- SbAsTe₃ (space group R3m, No. 160), temperature: 600, bands: hse06, carriers: holes, doping: 19: strained cells' stresses (r2SCAN+rVV10) longitudinal modulus, as AMSET was given it 60 GPa
- Se₁₁S (space group P2, No. 3), temperature: 600, bands: hse06, carriers: holes, doping: 19: strained cells' stresses (r2SCAN+rVV10) longitudinal modulus, as AMSET was given it 35 GPa